{"compound": "CsBr3", "space_group": "Pnma", "system": "(010) surface, 13.1 Å film", "method": "WC", "electron affinity χ [eV]": 3.95}
{"compound": "rhombohedral ordered Cd0.8Zn0.2S0.8Te0.2", "space_group": "R3m, no. 160", "system": "(11-20)-oriented surface, film thickness 8.3 Å", "method": "DFT-HSE06", "electron affinity χ [eV]": 3.82}
{"compound": "double perovskite Sr2ScNbO6", "space_group": "P21/c, no. 14", "system": "(010)-oriented surface, film thickness 11.4 Å", "method": "HSE03", "electron affinity χ [eV]": 2.38}
{"compound": "rhombohedral ordered In0.5Al0.5P0.5Sb0.5", "space_group": "R3m, no. 160", "system": "(11-20)-oriented surface, film thickness 8.4 Å", "method": "DFT-HSE06", "electron affinity χ [eV]": 3.77}